Computed values

rhombohedral VSb2I2 (No. 166) by r2SCAN+rVV10 → formation enthalpy -0.5 eV per atom
BaLa2O4 (Cmcm) by r²SCAN → formation enthalpy -3.4 eV per atom
monoclinic CdZn2Be2S5 (No. 4) by r2SCAN+rVV10 → formation enthalpy -1.0 eV per atom
orthorhombic Ca7Sc2O10 (No. 63) by r²SCAN → formation enthalpy -3.3 eV per atom
orthorhombic BiInS3 (No. 62) by r2SCAN+rVV10 → formation enthalpy -0.6 eV per atom
tetragonal Y2BiO2 (No. 139) by r2SCAN+D4 → formation enthalpy -3.0 eV per atom
cubic YSF (No. 198) by r²SCAN → formation enthalpy -3.3 eV per atom
hexagonal Rb3RhIrI9 (No. 187) by vdW-DF-cx → formation enthalpy -0.7 eV per atom
monoclinic ordered HgIn0.5GaAl0.5S4 (No. 3) by HSE06+D3 → formation enthalpy -0.7 eV per atom
tetragonal CsSc3Ru2Sn (No. 139), spin-restricted by r²SCAN → formation enthalpy -0.5 eV per atom
rhombohedral KBiTe2 (No. 166) by r2SCAN+rVV10 → formation enthalpy -0.7 eV per atom
orthorhombic SrGdSiN3 (No. 64) by r²SCAN → formation enthalpy -1.5 eV per atom
trigonal Ba3Au2Se2 (No. 164) by r²SCAN → formation enthalpy -1.6 eV per atom
rhombohedral Y2Si2Sb (No. 166) by r²SCAN → formation enthalpy -0.9 eV per atom
monoclinic K2V(PO4)2 (No. 12) by r2SCAN+U → formation enthalpy -2.5 eV per atom
BiRuO5 (P1) by r2SCAN+rVV10 → formation enthalpy -0.9 eV per atom
orthorhombic ScZr2N3 (No. 71) by r²SCAN → formation enthalpy -2.1 eV per atom
HfZrPd2Au4 (P2/c) by r²SCAN → formation enthalpy -0.7 eV per atom
triclinic GdZn7Ni12O31N (No. 1) by r2SCAN+U → formation enthalpy -1.1 eV per atom
monoclinic GaTe by r2SCAN+D4 → formation enthalpy -0.4 eV per atom; vs experimental value: formation enthalpy -78.8 kJ/mol, or -0.40835 eV/atom (298 K, calorimetry)
cubic Ti13Nb3N16 (No. 221) by r²SCAN → formation enthalpy -1.8 eV per atom
Ag2W5S12 (P2) by r2SCAN+rVV10 → formation enthalpy -0.7 eV per atom
monoclinic K3Si2As3 (No. 8), spin-restricted by r2SCAN+rVV10 → formation enthalpy -0.4 eV per atom
orthorhombic InOF (No. 59) by optB86b-vdW → formation enthalpy -2.1 eV per atom